Calculated properties

Calculations on Ge4 Li2 Mg1 Nb4 Ru4 in P-42m, tetragonal (temperature: 300) with Boltzmann equation in r2SCAN yield a r²SCAN-calculated mean κ_ph at room temperature of 13.1 W/m-K, a lattice thermal conductivity along the least conductive direction at room temperature (BTE, r2SCAN) of 12.66 W/m-K, a κ_ph anisotropy ratio (max/min, 300 K, r2SCAN-BTE) of 1.11, an average phonon linewidth-to-frequency ratio at room temperature from the Boltzmann transport equation with r2SCAN of 0.45 % and a fraction of the phonon thermal conductivity carried by interband tunneling at room temperature (r2SCAN BTE) of 2.28 %.
Calculations on Ba3 Br2 Si1 Te4 in Cmc21, orthorhombic (temperature: 300) with Boltzmann equation in the hybrid HSE06 yield a direction-averaged lattice thermal conductivity κ_lat at room temperature from the HSE06 phonon BTE of 0.65 W/m-K, a lowest principal lattice thermal conductivity (LTC) at room temperature from an HSE06 phonon BTE calculation of 0.53 W/m-K, a lattice thermal conductivity anisotropy ratio κ_max/κ_min at room temperature (BTE, HSE06) of 1.63, a mean frequency-normalised phonon linewidth at room temperature from HSE06 Boltzmann transport of 2.85 % and a HSE06 BTE fraction of phonon thermal conductivity arising from intermode tunneling at room temperature of 21.21 %.
Calculations on S2 Te1 in R-3m, rhombohedral with HSE06+D3 (remark: without LO-TO splitting) yield an ω_max(Γ) of 313 cm-1.
Calculations on Ba1 Cu1 Rb2 in P-3m1, trigonal with DFT-LDA yield a bulk modulus B_0 of 8 GPa.